1. Ra₂PdO₃(0 0 1) surface (Immm, No. 71), 20.2 Å thick film: r²SCAN ionization potential 2.07 eV
2. NiCu₂Al₂ (Cm, No. 8): MACE-MPA-0 (machine-learned potential) formation energy -0.31 eV/atom
3. SnZnTe2, neutral Te vacancy (next to 3 Zn) in a sheet, 36-atom cell: HISS (remark: doubtful) electron affinity 4.47 eV
4. VNi₄Ga (P1̄, No. 2): r²SCAN bulk modulus 211 GPa